Simulation summary

one extra Zn atom in carbon-doped silicon oxide (SiCOH) with a 1:3 methyl-to-Si ratio, total charge 0, sample mean over the set of cells | PBEsol on r2SCAN geometries (remark: not checked against measurements; the glass is a bond-switching model) | migration energy barrier to a distance of 10 Å, referenced to the lowest site 0.52 eV
freestanding HfO₂ membrane with (1̄11) faces and 5 cation layers, derived from the monoclinic P21/c polymorph, 1 O replaced by 2 F apiece on each surface per 44 Å² cell | r2SCAN+rVV10 (remark: not checked against measurements) | interlayer spacing between cation layers 1 and 2 (numbered from the surface, averaged over both faces) 3.119 angstrom | interlayer spacing between cation layers 2 and 3 (numbered from the surface, averaged over both faces) 3.136 angstrom
β-Si₃N₄, substitutional Mg impurity at the Si site (Mg_Si), ground-state structure at each charge state q | r2SCAN meta-GGA (remark: not checked against measurements) | (0/1-) acceptor level above the valence band 0.28 eV | pressure coefficient of ε(0/-1) − E_V 1 meV/GPa | rate of change with pressure of E_C − E_T for the (0/-1) level 14 meV/GPa
α-quartz SiO2 in P3221, interstitial Au, net spin 1 μB at charge 0 and 0 μB at charge -1, in a metastable form at charge -1 | r2SCAN meta-GGA (remark: one charge is never the lowest (negative U); this method missed its lab check) | (0/1-) acceptor level above the valence band 3.95 eV | (0/1-) acceptor level below the conduction band 2.66 eV
CO-precovered Rh(111) (5.7 CO per nm²) with adsorbed Rh(CH₂CHCH₂)₂, periodic surface cell of 1.57 square nanometres | optB88-vdW//rev-vdW-DF2 (remark: the same calculation in rev-vdW-DF2 missed its lab check on clean surfaces; the clean surface's cell may differ in width) | coverage-induced change in adsorption energy from the clean surface (positive if weaker) -0.26 eV
an interstitial N2 molecule in amorphous In-Ga-Zn oxide (In:Ga:Zn = 2:1:2), at a site beside a void where it rests at charge 0 as an N2 molecule, with N bonded to In at 2.59 Å, and N bonded to no metal, Fermi level at the conduction band minimum, against N2 gas | r2SCAN meta-GGA (remark: a learned potential made the glass; not checked against measurements; without dispersion; one site in one model) | ΔE_f (charge 0) 0.66 eV
hydrogenated amorphous silicon carbonitride (a-SiCN:H, 21 at.% H, Si₄₆N₃₂C₂₆H₂₈ cell), reaction Si-H + NH3 → Si-NH2 + H2 of one molecule with one Si-H bond, one 1.49 Å bond chosen for a low-energy saddle point, first coordination shell 1 H + 3 C around the attacked Si and 1 Si around the leaving H | PBE0-D3(BJ) on r2SCAN+rVV10 geometries (remark: not checked against measurements; the glass is a bond-switching model; this glass's gap and easiest reactions may be those of defects) | pre-reactive complex energy relative to the separated reactants (free molecule and empty glass) -0.44 eV
Cl-covered Pt(110) at a coverage of 6.9 Cl atoms/nm², starting from the clean surface, removal of one surface atom as PtCl2(g), in-plane supercell area: 0.87 nm2 | rev-vdW-DF2//r2SCAN+rVV10 (remark: not checked against measurements; an upper bound) | energy cost of removal at the easiest site found, with any ligands abstracted from the surface 3.82 eV
clean GaN(0001) with a 2×2 Ga-adatom reconstruction, neutral Sc atom on Ga's site, 1.05 nm² simulation cell | r2SCAN+rVV10 | Bader charge of the Sc atom (in an adatom's place) 1.21 e | Bader charge of the Sc atom (in the top atomic layer (a site that bears an adatom)) 1.81 e | Bader charge of the Sc atom (in the top atomic layer (a threefold site)) 1.88 e | Bader charge of the Sc atom (in the third atomic layer) 1.88 e | Bader charge of the Sc atom (in the fifth atomic layer) 1.90 e
the reaction Mo((CH3)3CN)(N(CH3)2)* → Mo(N(CH3)2)* + (CH3)3CN* on Mo/N-terminated β-Mo2N(001) | rev-vdW-DF2 (remark: this method puts whole depositions too far uphill; the program warned about an electronic state) | reaction energy with each species adsorbed separately 0.95 eV
amorphous indium-gallium oxide (3:1 In:Ga), O atom (bonded to 3 In and 1 Ga at 2.02 to 2.13 Å), quenched sample no. 1, free of defects | r2SCAN with semicore states (remark: such values missed their lab check; a learned potential made the glass) | ¹⁷O NMR quadrupolar coupling parameter C_Q 0.43 MHz
monolayer MoS₂ with 5.7 × 10¹⁴ cm⁻² of adsorbed oxygen, removal of one surface atom as SO2(g), in-plane supercell area: 1.40 nm2 | RPBE//r2SCAN+rVV10 (remark: not checked against measurements; a rebuilt layer, which a real surface needn't reach; an upper bound) | energy cost of removal at the easiest site found, with any ligands abstracted from the surface 0.64 eV
gaseous RuBr3 | ωB97M-V//PBE0-D3(BJ) | ground-state spin multiplicity 4
Si₀.₅Ge₀.₅(100)(2×1) at 1 ML H coverage (one H on each dimer atom), reaction Si-H* + Hf(NMe2)4 → Si-Hf(NMe2)3* + HNMe2 (Hf(NMe2)4 = tetrakis(dimethylamido)hafnium), 1.22 nm² supercell, gas pressure 10 Pa | transition-state theory on optB88-vdW//r2SCAN+rVV10 (remark: r2SCAN+rVV10 missed its lab check on sticking probabilities; a lower path may exist; one random arrangement of the alloy; with estimated vibrations) | log10 of net reaction events per site per second at 150 °C, disregarding competing reactions 0.1 | log10 of net reaction events per site per second at 250 °C, disregarding competing reactions -0.4 | log10 of net reaction events per site per second at 350 °C, disregarding competing reactions -0.7 | log10 of net reaction events per site per second at 450 °C, disregarding competing reactions -0.9
otherwise adsorbate-free Ge(001)-(2×1), reaction SiH2* → Si* + H2(g) (elimination from an adsorbed fragment; the group's H leaves with one of its own H atoms) bridging neighbouring atoms of two dimers in one row (Ge and Ge), 2.56 nm² simulation cell | RPBE//r2SCAN+rVV10 (remark: not checked against measurements) | E_a 1.82 eV | energy barrier of the reverse surface reaction, from adsorbed products 0.91 eV
F_O in amorphous In-Ga-Zn-O (In:Ga:Zn = 3:2:1), O site with bonds of 1.89 Å to Ga, 1.94 Å to Zn, and 2.18 and 2.49 Å to In before substitution | HSE06 hybrid DFT (remark: a learned potential made the glass; not checked against measurements; one site in one model) | (1+/1-) transition level below the conduction band -1.33 eV
the (10-13)[1-210] symmetric tilt grain boundary in AlB2-type TiB2 | PBEsol + Landauer transport (remark: the same calculation in r2SCAN missed its lab check on pure metals' clean boundaries; its magnetic state is unsure) | AR_↑ 7.58 fΩ m² | specific resistance, ↓ spin channel only 7.59 fΩ m²
NbS in P6̄m2, (0001) single crystal, in-plane transport perpendicular to [112̄0], fully diffuse surface scattering (p = 0) | r2SCAN + a Boltzmann size-effect model (remark: not checked against measurements; its bulk resistivity comes from a calculation that missed its lab check) | ρ_film (5 nm, 295 K) 34.5 μΩ-cm | ρ_film (10 nm, 295 K) 28.7 μΩ-cm | ρ_film (20 nm, 295 K) 25.8 μΩ-cm
fluorinated hexagonal wurtzite (P6_3mc) ZnO(101̄0) with 11.9 F/nm², top Zn atom (originally bonded to 4 F and 1 O) carrying 1 SCH3 (the surface has 1 F fewer), in-plane supercell area: 1.34 nm2 | r2SCAN+rVV10 (remark: the surface is metastable, as it has a lower form) | Bader atomic charge of Zn 1.27 e | Σq_Bader over the ligands -0.32 e | outward shift of the Zn atom 0.08 angstrom | shortest surface bond of the Zn atom 1.97 angstrom | residual coordination number of the Zn atom to the surface 3
amorphous In-Ga-Zn oxide (In:Ga:Zn = 2:1:1), Zn atom (bonded to 5 O; to 4 O without the defect; 2.99 Å from the defect) at an O vacancy (charge +2; the missing O was bonded to 2 In and 1 Ga; nearest metals In at 2.2 Å, Ga at 2.7 Å, Zn at 2.7 Å, In at 2.7 Å and Zn at 3.0 Å) | r2SCAN meta-GGA (remark: such values missed their lab check; a learned potential made the glass) | QCC C_Q for Zn-67 22.3 MHz | η_Q 0.80
K + Ti system (two neutral atoms in free space), lowest electronic state located, positive if the negative end points away from Ti | scalar-relativistic r2SCAN | μ(R = 0.2 Å) -1.92 D | μ(R = 0.25 Å) -1.35 D | μ(R = 0.3 Å) -1.69 D | μ(R = 0.35 Å) -1.67 D | μ(R = 0.4 Å) 1.26 D | μ(R = 0.45 Å) 2.44 D
Ti₂N in P4₂/mnm, F at a vacancy trap on the Ti sublattice, F coordinated by 5 Ti and 2 N | r2SCAN meta-GGA | F LVM energy (lowest of 3 modes, fixed host) 23 meV | energy quantum of the second-highest of the three localised fluorine vibrations with the host held fixed 33 meV | highest of the three localised-mode energies of fluorine (frozen host) 49 meV
reaction of Hf(OH)₃(NHHf(OH)₃) with H₂O₂ in water to yield Hf(OH)₃(OOH) and Hf(OH)₃(NH₂), 1 M undissociated species in pure water, implicit solvent only | PBE0-D3(BJ)/SMD//B3LYP-D4 (remark: checked against only a few measurements) | Gibbs free energy of reaction at 25 °C -52.7 kJ mol⁻¹
bcc Mo(110) / 4 atomic planes of bcc Ta(110) / hcp Ru(0001) junction, layers named in order from the bottom, domain matching 5:5:6 in surface cells, strain within 2.6%, close-packed rows offset in azimuth by 0° then 19° relative to the preceding layer | DFT (PBEsol) (remark: the same calculation in r2SCAN missed its lab check; an idealized interface) | work of adhesion (between the lower Mo and the Ta) 6.15 J/m² | adhesion energy per unit area between the Ta and the upper Ru 5.24 J/m2